DFT results

Calculations on tetragonal CaTeO4 in I41/a with r²SCAN yield a Voigt–Reuss–Hill shear modulus of 41.41 GPa, a modulus of elasticity (Hill average) of 107.2 GPa, an elastic stiffness constant C11 of 164.9 GPa, an elastic stiffness constant C12 of 74.41 GPa and an elastic stiffness constant C13 of 45.02 GPa. Calculations on NaCaScF6 in P3 with r2SCAN+rVV10 yield a calculated bandgap of 6.95 eV. Calculations on tetragonal La2Ni2SnSiAs2 in P4mm (-0.5% biaxial strain in the (001) plane) with HSE yield a volume per atom of 21.4 Å³/atom. With HSE, we obtain for GdTaS4 in C2/c a maximum site-projected spin moment of 6.868 μB. Calculations on orthorhombic Pb3HgSe2Te2 in Amm2 with GGA-PBEsol yield an E_form of -0.33 eV atom⁻¹. With WC, we obtain for rhombohedral W2Co3Ni3 in R32 a DOS near EF (about ±0.2 eV) of 0.751 states/eV per atom. With HSE, we obtain for monoclinic NbV7B8 in C2 a DOS near EF (about ±0.4 eV) of 0.264 states/eV per atom. With r²SCAN, we obtain for trigonal Ca3Mg2Cu2As4 in P-3m1 an E_form of -1.03 eV atom⁻¹. With AM05, we obtain for monoclinic AgCu7O4 in C2/m a harmonic average of the effective mass of holes over crystal directions of 0.713 m_e. Calculations on tetragonal Hf5Fe4Cu in P4/mmm with optB88-vdW yield a DOS near EF (about ±0.2 eV) of 0.481 states/eV per atom. Calculations on tetragonal UWN4 in P4/mmm (+1% biaxial strain in the (001) plane) with r²SCAN (remark: without LO-TO splitting) yield a highest optical phonon frequency at Γ of 743 1/cm. With WC, we obtain for Pt2NiCu9 in Cmmm (+1.5% biaxial strain in the (001) plane) a DOS near EF (about ±0.4 eV) of 0.582 states/eV per atom. Calculations on orthorhombic Sc3S4 in Cmmm with r²SCAN yield an a of 7.412 Å, a unit-cell parameter b of 10.26 Å, a length of lattice vector c of 3.684 Å, a density of 3.120 g cm⁻³ and a nearest-neighbor distance averaged over all atoms of 2.574 Å. Calculations on monoclinic Ag2SiS3 in P21/c with GGA-PBEsol yield a volume per atom of 20.5 Å³/atom. Calculations on hexagonal AmI3 in P63/m with HSE yield a magnetization M of 1.50 μB per atom. With HSE06+D3, we obtain for rhombohedral CGa4F6O in R3m (at 1 GPa) a calculated bandgap of 4.23 eV.